With rev-vdW-DF2, we obtain for a 6-atom Nb cluster on monolayer MoSe2 (unreacted with the surface) (remark: the same calculation in r2SCAN+rVV10 missed its lab check) an energy difference between heaped or upright and flat-lying structures (former minus latter) of -2.36 eV.
Calculations on K migration by the vacancy mechanism in Mo3Si [Pm-3n] (on Mo's site, paired with a vacancy of Mo) with r2SCAN (remark: this method missed its lab check) yield an activation energy for diffusion with a frozen-in vacancy concentration of 1.96 eV.
Calculations on the band of the rock of CH3 bonded to Si (mixed with the antisymmetric Si-C stretch of CH3 bonded to Si; the 3rd highest in wavenumber of 3 such; one mode per cell) at the reacting site after the step O-H* + SiMe3(NC4H8) → O-SiMe2(NC4H8)* + CH4 on OH-terminated amorphous SiO<sub>2</sub> (4.1 OH nm⁻²) (slab model with a cell area of 1.5 nm²) with rev-vdW-DF2 (remark: not checked against measurements; one small patch, and a learned potential made the glass; the product may have lower forms) yield an infrared intensity per cell for polarization perpendicular to the surface of 2.0 km/mol.
Calculations on the band of the bend of NH bonded to two Si (2 modes per cell) at the reacting site before the step Ru(dmbd)(CO)3 → Ru(dmbd)(CO)2* + CO (dmbd = 2,3-dimethylbutadiene) on β-Si<sub>3</sub>N<sub>4</sub>(0001) with surface densities of 6.0 nm⁻² for NH<sub>2</sub> and 6.0 nm⁻² for NH (slab model with a cell area of 1.5 nm²) with rev-vdW-DF2 (remark: not checked against measurements) yield an infrared intensity per cell for polarization perpendicular to the surface of 23 km/mol.
Calculations on iron replacing silicon (Fe<sub>Si</sub>) in 3C-silicon carbide (3C polytype, charge -1, spin 5/2, about Td symmetry, nucleus: Si with 4 C at 1.85 to 1.89 Å, 3.08 Å from the atom with the most spin, mean of 12 alike) with HSE06 (remark: the isotropic part lacks core polarization) yield an eigenvalue of A(²⁹Si) closest to zero of -3.30 MHz, an intermediate-magnitude principal value of the ²⁹Si hyperfine tensor of -3.57 MHz and a ²⁹Si HF tensor principal value A<sub>ii</sub> (largest in magnitude) of -5.16 MHz.
With harmonic transition-state theory on optB88-vdW//rev-vdW-DF2, we obtain for Si(CH<sub>3</sub>)<sub>3</sub>(a) → Si(CH<sub>3</sub>)<sub>2</sub>(a) + CH<sub>3</sub>(a) on the cobalt (0001) surface (remark: the same calculation in rev-vdW-DF2 missed its lab check on barriers) a 200 °C forward rate constant, log10(k/s⁻¹) of 7.2, a 300 °C forward rate constant, log10(k/s⁻¹) of 8.0, a 400 °C forward rate constant, log10(k/s⁻¹) of 8.6 and a base-10 logarithm of the per-site reverse rate constant in s⁻¹ at 300 °C and unit coverages of 7.7.
Calculations on Hf on Al's site next to O on N's site in wurtzite AlN [P63mc] (charge 0) with r2SCAN (remark: such values missed their lab check, which had only other elements) yield a mean initial-state Al 2p binding energy shift of 2 atoms at 2.2 Å from the defect centre, relative to the pristine crystal of 0.28 eV, a ΔE<sub>B</sub>(Al 2p) w.r.t. perfect bulk (initial-state approx., 1 atom, 2.4 Å from defect center) of -0.58 eV, a ΔE<sub>B</sub>(Al 2p) w.r.t. perfect bulk (initial-state approx., 1 atom, 2.6 Å from defect center) of 0.07 eV and a mean initial-state Al 2p binding energy shift of 2 atoms at 3.7 Å from the defect centre, relative to the pristine crystal of 0.08 eV.
With ωB97M-V//ωB97X-D3(BJ), we obtain for the metathesis reaction SnCl<sub>2</sub> + SiH<sub>2</sub>Cl<sub>2</sub> → SnHCl + SiHCl<sub>3</sub> in the gas phase (remark: not checked against measurements) an activation enthalpy at 298 K relative to the separated reactants on the singlet surface of 63.1 kJ/mol.
Calculations on N_O-H complex near the a-Al<sub>2</sub>O<sub>3</sub>/a-InGaZnO<sub>4</sub> interface (2.5 Å from interface 1 on the amorphous InGaZnO<sub>4</sub> side) with r2SCAN (remark: one site in one model; shallow levels aren't counted; the passivant doesn't stay bonded at the defect; includes a wider rearrangement of the stack; a more oxidized form may be more stable) yield a stable charge state q at E<sub>F</sub> = E<sub>V</sub> (amorphous InGaZnO<sub>4</sub>) of 6 e.
Calculations on substitutional gold next to an interstitial manganese atom (Au<sub>Si</sub>–Mn<sub>i</sub>) in silicon (total magnetic moment 3 μB for q = +1 and 4 μB for q = 0) with r2SCAN (remark: may be a broken-symmetry spin state) yield a mass-weighted atomic displacement between the relaxed +1 and 0 charge states of 1.41 amu^½ Å and a largest single-atom relaxation between charge states +1 and 0 of 0.07 angstrom.
With HSE06, we obtain for the F dopant at the O site of amorphous In-Ga-O with cation ratio In:Ga = 1:5 (at an O site with original Ga–O bond lengths of 1.85, 1.85 and 1.89 Å, E<sub>F</sub> at the CBM, referenced to ½F<sub>2</sub> and ½O<sub>2</sub>) (remark: a learned potential made the glass; not checked against measurements; one site in one model; includes a lasting rearrangement of the glass) a formation energy in charge state +1 of 0.06 eV.
With HSE06 on r2SCAN geometries, we obtain for an In atom (bonded to 6 O; 3.81 Å from the defect) at an O vacancy holding two H (charge 0; as two H on metals; the missing O was bonded to 1 In, 2 Ga and 1 Zn; nearest metals Ga at 1.7 Å, Zn at 1.8 Å, In at 2.2 Å, Ga at 3.1 Å and In at 3.7 Å) in amorphous mixed oxide of indium, gallium and zinc in the atomic proportions 2:1:1 (remark: such values missed their lab check, which had only other elements; a learned potential made the glass) an indium-115 quadrupolar coupling C_Q of -155 MHz.
With PBEsol on rescaled r2SCAN geometries, we obtain for sulfur trapped by the carbon vacancy in titanium monocarbide [Fm-3m, cubic] (remark: not checked against measurements; the lowest interstitial has a host atom off its site, which may take a high barrier to reach; in the undisturbed crystal it would dissolve less, bind to vacancies much more strongly and perhaps move faster) a base-10 logarithm of the number of vacancies per host atom needed to bind half of the sulfur atoms at 100 °C of -49.1, a base-10 logarithm of the number of vacancies per host atom needed to bind half of the sulfur atoms at 400 °C of -26.7 and a base-10 logarithm of the number of vacancies per host atom needed to bind half of the sulfur atoms at 800 °C of -16.3.
Calculations on intact adsorbed ZnMe2 on clean Mo(110) surface (at a coverage of 0.89/nm²) with r2SCAN on r2SCAN+rVV10 geometries (remark: at best metastable, as a reacted form is lower) yield a work function of the adsorbate-covered surface of 4.25 eV.
With r2SCAN-D4/SMD//B3LYP-D4 with 12 explicit outer waters, we obtain for the aqueous equilibrium [TiO(OH)4]²⁻ + C2H5NO2 ⇌ [TiO(C2H3NO2)(OH)2]²⁻ + 2 H2O (ligand, in any protonation state: acetohydroxamate) (remark: not checked against measurements, and ωB97M-V/SMD's mean absolute error on binding constants is 2.5 log units) a decimal logarithm of the equilibrium constant K at 25 °C of 7.3.
With DD-PBE0 on HSE06 geometries, we obtain for Fe on Si's site in zinc-blende SiGe [F-43m] (an ordered alloy, charge -2, spin 2, about Td symmetry, nucleus: Si with 4 Ge at 2.39 to 2.41 Å, 7.87 Å from the atom with the most spin, mean of 12 alike) a spin density integrated over the atom's Voronoi cell of 0.003 electrons.